compound & space group & functional & remark & highest optical phonon frequency at Γ [cm-1] \\
\hline
monoclinic Y4Si3Ge & Cm, no. 8 & MACE-MPA-0 (machine-learned potential) & without LO-TO splitting & 280 \\